HfO₈Si₂Zr [#82], (001)-plane biaxial strain: -2.4% | PET-OMat-S (machine-learned potential) | volume 9.7 Å³ per atom
As₄Cs₂Mg₃Si [#21] | DFT-PBEsol | polycrystalline shear wave velocity 2.103 km/s | Debye temperature Θ_D from the average sound velocity 229.2 K
SnTi₂ [#194], pressure: 12 GPa | DFT (r2SCAN) | lowest zone-centre optic mode frequency (negative when imaginary) 78.08 cm^-1
Cd₄Se₅Sn [#139], uniaxial [110] strain of +2% | rev-vdW-DF2 | near-Fermi-level density of states (DOS, window half-width ≈ 0.2 eV) 0.180 states/eV per atom
Al₄CuRu [#156] | DFT-PBEsol | lowest zone-centre optic mode frequency (negative when imaginary) 72.30 cm^-1
Cd₃Mg₂SeTe₄ [#160], (101̄0)-plane biaxial strain: +1.6% | hybrid DFT (HSE06) | computed band gap E_g 1.35 eV
ordered ZnS₀.₇₅Se₀.₂₅ [#115], pressure: 8 GPa | Stillinger-Weber (force field) (remark: without LO-TO splitting) | highest-frequency Γ mode without LO–TO splitting 500 cm^-1
Tl2FBr [R-3m], on the lattice of Cs2FBr | GW (G0W0@r2SCAN) | computed minimum direct band gap 4.421 eV
RhNi3Zn4 [P4/mmm] | DFT-PBEsol | lowest zone-centre optic mode frequency (negative when imaginary) 71.16 cm^-1
BaMgB2O5 [C2] | r2SCAN+D3(BJ) | lowest zone-centre optic mode frequency (negative when imaginary) 117.3 cm^-1 | direction-averaged optical dielectric constant 2.734 | direction-averaged n(0) 1.653
ZrTa2AlC2 [P63mc] | MACE-MPA-0 (machine-learned potential) (remark: without LO-TO splitting) | highest-frequency Γ mode without LO–TO splitting 601 cm^-1
CdN₂Ta [#123] | DFT-PBEsol | E_f -0.12 eV per atom
K₃Na₂RbSb₂ [#156] | hybrid DFT (HSE06) | E_f -0.50 eV per atom
GeHfO₈Si₂ [#35] | DFT (r2SCAN) | volume 9.3 Å³ per atom
Ba₂O₆SSr [#225] | r2SCAN+D3(BJ)-ATM | E_f -2.43 eV per atom
Hf3ZrCN2 [I4mm] | DFT-PBEsol | E_f -1.39 eV per atom